Calculated properties

Crystal & Symmetry & Theory & g(E$_{F}$) [per eV per atom] \\
\hline
Rh$_{3}$HfMg$_{2}$ & P$\bar{3}$m1 & DFT-r2SCAN & 0.25 \\
Y3RuGa3Sn2 & P-62m & DFT-r2SCAN & 0.29 \\